DFT results

When Ta2GaAg5 in P-4m2, #115 is calculated with MACE-MPA-0 (machine-learned potential) (remark: doubtful: the cell and its end members may not have kept one structure), the alloy formation enthalpy from the I4/mmm parent compounds TaGa3 and TaAg3 is 19.64 meV/atom.